{"compound": "zb-AlN:Ga with Ga on 8.33% of cation sites", "system": "fully relaxed Al44Ga4N48 supercell, one special quasi-random structure", "method": "r2SCAN+rVV10", "remark": "not checked against measurements", "total energy difference with respect to the wurtzite phase [meV per formula unit]": 42.8}
{"compound": "surface decomposition of CH3C(O)CHC(CH2)O* to CH3C(O)CHC(CH)O* + H* on the Si termination of CoSi2(111)", "method": "RPBE//rev-vdW-DF2", "remark": "the surface itself rearranges", "E_a from the adsorbed reactant [eV]": 0.89}